Compound, Symmetry, Case, Theory, Remark, Result, experiment
Co2PtSi2(100), P4/mbm, 9.9-Å-thick slab, PBEsol+SOC, -, density of states N(E) averaged over approximately EF ± 0.2 eV 0.709 states/eV per atom; maximum site-projected spin moment 0.959 μ_B; maximum on-site orbital magnetic moment (absolute value) 0.059 μ_B, -
BaRh2B2(101), I4/mmm, 7.3-Å-thick slab, rev-vdW-DF2, doubtful: it includes the strain energy of another functional's geometry, E_surf 1.59 J/m2, -
CsK4CuO2Se, P4/mmm, "F substitutional on O (FO), substitution level 1/8", r2SCAN+D3(BJ), -, calculated largest eigenvalue gap in the neighborhood of the Fermi level 1.075 eV; calculated E_LUMO − E_HOMO 0.000 eV, -
Y3Pt12Ga, P4/mmm, "neutral H interstitial (H_i), 32-atom cell, μi = μi(pure element)", optPBE-vdW, doubtful: it includes the strain energy of another functional's geometry, defect formation enthalpy ΔHf 0.29 eV, -
calcium nitride(10-11), P-3m1, 8.9-Å-thick slab, hybrid DFT (HSE06), -, EA 1.30 eV, -
YZnRhGe2, I-4m2, "neutral Zn vacancy, 25-atom cell", hybrid DFT (HSE06), -, density of states N(E) averaged over approximately EF ± 0.4 eV 0.416 states/eV per atom, -
MoCu2Al6, P-3m1, "Fe substituting for Mo, 1 in 4", DFT (PBEsol), -, density of states N(E) averaged over approximately EF ± 0.4 eV 0.461 states/eV per atom; spin polarisation near the Fermi level -11.37 %; total spin moment ms of the cell 1.813 μ_B; maximum site-projected spin moment 1.536 μ_B, -
TaMnCo2, Fm-3m, -, hybrid DFT (HSE06), -, net spin moment 1.51 μB per atom, -
Ba2HgSbBi(100), Cmc21, 7.4-Å-thick slab, DFT (PBEsol), -, valence band maximum below the vacuum level 3.64 eV, -
W2MoS4Te2, Cm, -, HSE06+D3, -, calculated minimum direct band gap 1.930 eV, -
CsLiAg2Br4, I222, -, EV93, -, average ε∞ 3.001; zero-frequency electronic refractive index (directional average) 1.732, -
rutile stannic oxide(101), -, 10.7-Å-thick slab, DFT-LDA, -, EA 6.77 eV, "SnO2 (rutile, P42/mnm): electron affinity = 4.5 eV (approximate, from conduction band minimum versus vacuum)"
rock-salt InAs, Fm-3m, "neutral Au interstitial, 32-atom cell, As-rich", DFT-LDA, doubtful: it includes the strain energy of another functional's geometry, defect formation enthalpy ΔHf -0.20 eV, -
MgCd2Hg2Se5(100), I-4m2, 8.6-Å-thick slab, DFT (r2SCAN), -, valence band maximum below the vacuum level 5.78 eV, -
MnNi3Zn2(10-10), P-3m1, 10.4-Å-thick slab, DFT (PBEsol), -, E_surf 2.13 J/m2, -
Rb3LuF6(010), C2/m, 6.6-Å-thick slab, DFT (PBEsol), -, E_surf 0.23 J/m2, -
Ti7Nb3Ga3Sb3, P-62m, "neutral Sb vacancy (VSb), 32-atom cell, μi = μi(pure element)", DFT (r2SCAN), -, defect formation enthalpy ΔHf 3.62 eV, -
magnesium silicide(111), Fm-3m, 11.0-Å-thick slab, r2SCAN+rVV10, -, calculated minimum direct band gap 1.630 eV, bulk Mg2Si (Fm-3m): smallest direct gap = 2.17 eV
Nb6PtAg, Pm-3, -, hybrid DFT (HSE06), -, density of states N(E) averaged over approximately EF ± 0.4 eV 0.840 states/eV per atom, -
Cd3Zn4Te7, R3m, -, DFT (PBEsol), -, enthalpy of formation -0.37 eV/atom, -
TaRhP, Pnma, "(001) surface, 3.6 Å film", r2SCAN+D3(BJ)-ATM, -, work function φ 3.99 eV, -
MgZn2WO6, R3, "In substitutional on Zn (InZn) (3-fold site), substitution level 1/8", DFT (r2SCAN), -, total spin moment ms of the cell 1 μ_B; maximum site-projected spin moment 0.169 μ_B, -
SrCaPtLi, Cm, -, DFT (r2SCAN), -, enthalpy of formation -0.53 eV/atom, -
Hf5In2, -, "film with its surfaces parallel to the (100) planes, approx. thickness: 13 Å, orientation: {211} (parent cubic basis), substitution: Nb for outermost Hf", DFT (r2SCAN), -, density of states N(E) averaged over approximately EF ± 0.2 eV 0.814 states/eV per atom, -